Calculated properties

We ran r²SCAN+rVV10 on the etch step (*Ge)GeF3 + H2O(g) → *GeH + GeF3(OH)(g) (H2O breaking the last Ge-Ge back bond; once the site has reacted with 2 F2) on Ge(110), with one F on each top Ge atom (1.36 nm² cell) (remark: this method missed its lab check on barriers; a higher saddle may lie on the way; may include the relief of strain in an etched pit; other bonds change too; the saddle covers only a later part of the step; the saddle covers only part of the step) and found that its reverse barrier (from the adsorbed products) is 0.78 eV. When the etch step (*O)SiF3 + HF(g) + NH3(g) → *OH + NH3(g) + SiF4(g) (HF breaking the last Si-O back bond, with NH3 as the proton's relay; once the site has reacted with 2 HF) on amorphous SiO2 with 1.4 free OH per nm² (at the Si that starts bonded to F at 1.56, F at 1.57, F at 1.58 and O at 1.59 Å, whose 1.59 Å bond breaks, 1.45 nm² cell) is calculated with r²SCAN+rVV10 (remark: this method missed its lab check on barriers; a barrierless path may exist; a higher saddle may lie on the way; one patch of a glass that a learned potential made; one site of one small amorphous model; the saddle covers only a later part of the step; the saddle covers only part of the step; the surface is metastable, as it has a lower form), the reverse barrier (from the adsorbed products) is 0.06 eV. When the etch step *HfBr2 + HBr(g) → *HfBr2-Br + H (on 1 O), where Br is shared with Hf (HBr splitting its H-Br bond; once the site has reacted with 2 HBr) on bare (001) surface of monoclinic HfO2 (1.06 nm² supercell) is calculated with HSE06-D3(BJ)//r²SCAN+rVV10 (remark: not checked against measurements; other bonds change too; the product isn't quite the equation's; the surface is metastable, as it has a lower form), the reverse barrier is 1.17 eV.